Simulation summary

Formula, Space group, Case, Functional, Remark, Result
alpha-quartz SiO2, P3221, "vacancy of O next to a vacancy of O, net spin 1 μB at charge +3 and 0 μB at charge +2, in a metastable form at charge +2", DD-r2SCAN, one charge is never the lowest (negative U); an unsure charge correction; such values missed their lab check, "ΔE_rel at q = +3, initial geometry q = +2 2.02 eV; ΔE_rel at q = +2, initial geometry q = +3 2.86 eV"
monoclinic Ga2O3, -, "sulfur atom occupying an oxygen lattice site adjacent to a vacancy on the gallium sublattice (SO–VGa), Ga site with 4 O neighbours at a mean 1.84 Å and O site with 3 Ga neighbours at a mean 1.91 Å, magnetic moment 0 μ_B at q = -1 and 1 μ_B at q = -2, metastable configuration at q = -1", r2SCAN, the same atoms are lower as another defect; a lower electronic state was found; one charge is never the lowest (negative U); such values missed their lab check, "ΔE_rel at q = -1, initial geometry q = -2 1.43 eV"
zinc-blende ZnTe, -, "vacancy on the tellurium sublattice (VTe), total spin moment of 1 μB in the +1 charge state and 0 μB in the 0 charge state", DD-r2SCAN, one charge is never the lowest (negative U); from an extrapolated curve; such values missed their lab check, "ΔE_rel at q = +1, initial geometry q = 0 0.81 eV"
InGaZnO4, P2/m, "Mg on Zn's site next to a vacancy of Zn, with its cations ordered, net spin 1 μB at charge +1 and 0 μB at charge 0", r2SCAN, one charge is never the lowest (negative U); the spin is unsure; from an extrapolated curve; such values missed their lab check, "ΔE_rel at q = +1, initial geometry q = 0 0.95 eV; dimensionless Huang–Rhys coupling constant S for the defect relaxing in charge state +1 from its charge 0 geometry 32"
baddeleyite-type HfO2, -, "scandium atom occupying a hafnium lattice site adjacent to copper in an interstitial position (Sc_Hf–Cu_i), total magnetization (μB): 0 for q = 0, 1 for q = -1, metastable minimum for q = 0", DD-r2SCAN, one charge is never the lowest (negative U); from an extrapolated curve; such values missed their lab check, "ΔE_rel at q = -1, initial geometry q = 0 1.11 eV; dimensionless Huang–Rhys coupling constant S for the defect relaxing in charge state -1 from its charge 0 geometry 32"
α-Al2O3, R-3c, "As on Al's site, net spin 0 μB at charge +2 and 1 μB at charge +1", HISS, one charge is never the lowest (negative U); such values missed their lab check, "ΔE_rel at q = +2, initial geometry q = +1 2.13 eV; dimensionless Huang–Rhys coupling constant S for the defect relaxing in charge state +2 from its charge +1 geometry 26; effective phonon energy at charge +2, +2/+1 configuration coordinate 77 meV; ΔE_rel at q = +1, initial geometry q = +2 2.31 eV; dimensionless Huang–Rhys coupling constant S for the defect relaxing in charge state +1 from its charge +2 geometry 30; effective phonon energy at charge +1, +2/+1 configuration coordinate 72 meV"
sphalerite (ZnS), -, "lead atom occupying a zinc lattice site (PbZn), total spin moment of 0 μB in the +2 charge state and 1 μB in the +1 charge state", DD-r2SCAN, such values missed their lab check, "ΔE_rel at q = +2, initial geometry q = +1 0.54 eV; dimensionless Huang–Rhys coupling constant S for the defect relaxing in charge state +2 from its charge +1 geometry 16; effective phonon energy at charge +2, +2/+1 configuration coordinate 32 meV; ΔE_rel at q = +1, initial geometry q = +2 0.63 eV; dimensionless Huang–Rhys coupling constant S for the defect relaxing in charge state +1 from its charge +2 geometry 19; effective phonon energy at charge +1, +2/+1 configuration coordinate 31 meV"
monoclinic ZrO2, -, "selenium atom occupying an oxygen lattice site (SeO), 3-coordinate O site, mean O–Zr bond length 2.09 Å, spin-only moments 1 μB (charge +3) and 0 μB (charge +2)", DD-r2SCAN, it has rearranged away from the named sites; one charge is never the lowest (negative U); such values missed their lab check, "ΔE_rel at q = +3, initial geometry q = +2 0.98 eV; dimensionless Huang–Rhys coupling constant S for the defect relaxing in charge state +3 from its charge +2 geometry 25; effective phonon energy at charge +3, +3/+2 configuration coordinate 33 meV; ΔE_rel at q = +2, initial geometry q = +3 1.07 eV; dimensionless Huang–Rhys coupling constant S for the defect relaxing in charge state +2 from its charge +3 geometry 28; effective phonon energy at charge +2, +3/+2 configuration coordinate 33 meV"
cubic BAs, F-43m, "germanium atom occupying a boron lattice site (GeB), total spin moment of 0 μB in the +1 charge state and 1 μB in the 0 charge state", DD-r2SCAN, such values missed their lab check, "ΔE_rel at q = +1, initial geometry q = 0 0.02 eV; dimensionless Huang–Rhys coupling constant S for the defect relaxing in charge state +1 from its charge 0 geometry 0.64; effective phonon energy at charge +1, +1/0 configuration coordinate 36 meV; ΔE_rel at q = 0, initial geometry q = +1 0.02 eV; dimensionless Huang–Rhys coupling constant S for the defect relaxing in charge state 0 from its charge +1 geometry 0.61; effective phonon energy at charge 0, +1/0 configuration coordinate 33 meV"
diamond-cubic Ge, Fd-3m, "substitutional carbon adjacent to substitutional nitrogen (CGe–NGe), total magnetization (μB): 0 for q = -1, 1 for q = -2, metastable minimum for q = -1", HSE06, it has rearranged away from the named sites; one charge is never the lowest (negative U); depends on the cell's size; such values missed their lab check, "ΔE_rel at q = -1, initial geometry q = -2 0.08 eV; dimensionless Huang–Rhys coupling constant S for the defect relaxing in charge state -1 from its charge -2 geometry 8.1; effective phonon energy at charge -1, -1/-2 configuration coordinate 10 meV; ΔE_rel at q = -2, initial geometry q = -1 0.10 eV; dimensionless Huang–Rhys coupling constant S for the defect relaxing in charge state -2 from its charge -1 geometry 10; effective phonon energy at charge -2, -1/-2 configuration coordinate 10 meV"
wurtzite AlN, P63mc, "calcium atom occupying an aluminum lattice site adjacent to a vacancy on the nitrogen sublattice (CaAl–VN), total spin moment of 1 μB in the +1 charge state and 0 μB in the 0 charge state", HSE06, such values missed their lab check, "ΔE_rel at q = +1, initial geometry q = 0 1.16 eV; dimensionless Huang–Rhys coupling constant S for the defect relaxing in charge state +1 from its charge 0 geometry 38; effective phonon energy at charge +1, +1/0 configuration coordinate 26 meV; ΔE_rel at q = 0, initial geometry q = +1 1.33 eV; dimensionless Huang–Rhys coupling constant S for the defect relaxing in charge state 0 from its charge +1 geometry 34; effective phonon energy at charge 0, +1/0 configuration coordinate 35 meV"
anatase TiO2, I41/amd, "vacancy on the titanium sublattice (VTi), total magnetization (μB): 2 for q = 0, 1 for q = -1, metastable minimum for q = -1", DD-r2SCAN, one charge is never the lowest (negative U); from an extrapolated curve; such values missed their lab check, "ΔE_rel at q = -1, initial geometry q = 0 1.85 eV; dimensionless Huang–Rhys coupling constant S for the defect relaxing in charge state -1 from its charge 0 geometry 40"
orthorhombic Si2N2O, Cmc21, "copper atom occupying a silicon lattice site (CuSi), total spin moment of 3 μB in the 0 charge state and 2 μB in the -1 charge state", r2SCAN, such values missed their lab check, "ΔE_rel at q = 0, initial geometry q = -1 0.56 eV; dimensionless Huang–Rhys coupling constant S for the defect relaxing in charge state 0 from its charge -1 geometry 11; effective phonon energy at charge 0, 0/-1 configuration coordinate 35 meV; ΔE_rel at q = -1, initial geometry q = 0 0.59 eV; dimensionless Huang–Rhys coupling constant S for the defect relaxing in charge state -1 from its charge 0 geometry 11; effective phonon energy at charge -1, 0/-1 configuration coordinate 37 meV"
ZrHfO4, Pc, "nitrogen atom occupying an oxygen lattice site (NO), on the O sublattice with 2 Hf and 1 Zr neighbours, average bond length 2.11 Å, total magnetization 1 μB for q = +2 and 0 μB for q = +1, in a metastable structure at q = +1", DD-r2SCAN, such values missed their lab check, "ΔE_rel at q = +2, initial geometry q = +1 1.30 eV; dimensionless Huang–Rhys coupling constant S for the defect relaxing in charge state +2 from its charge +1 geometry 31; effective phonon energy at charge +2, +2/+1 configuration coordinate 36 meV; ΔE_rel at q = +1, initial geometry q = +2 1.26 eV; dimensionless Huang–Rhys coupling constant S for the defect relaxing in charge state +1 from its charge +2 geometry 34; effective phonon energy at charge +1, +2/+1 configuration coordinate 32 meV"
cubic Y2O3, Ia-3, "iron atom occupying an yttrium lattice site (FeY), on Y bonded to 6 O at 2.28 Å on average, magnetization 4 μB per cell at charge -1 and 3 μB per cell at charge -2, not the lowest-energy form at charge -1", DD-r2SCAN, a lower electronic state was found; such values missed their lab check, "ΔE_rel at q = -1, initial geometry q = -2 1.41 eV; dimensionless Huang–Rhys coupling constant S for the defect relaxing in charge state -1 from its charge -2 geometry 49; effective phonon energy at charge -1, -1/-2 configuration coordinate 25 meV; ΔE_rel at q = -2, initial geometry q = -1 1.38 eV; dimensionless Huang–Rhys coupling constant S for the defect relaxing in charge state -2 from its charge -1 geometry 42; effective phonon energy at charge -2, -1/-2 configuration coordinate 29 meV"
tetragonal rutile SnO2, -, "carbon atom occupying an oxygen lattice site (CO), total spin moment of 0 μB in the +6 charge state and 1 μB in the +5 charge state", DD-r2SCAN, it has rearranged away from the named sites; the same atoms are lower as another defect; one charge is never the lowest (negative U); an unsure charge correction; from an extrapolated curve; such values missed their lab check, "ΔE_rel at q = +5, initial geometry q = +6 0.82 eV; dimensionless Huang–Rhys coupling constant S for the defect relaxing in charge state +5 from its charge +6 geometry 29"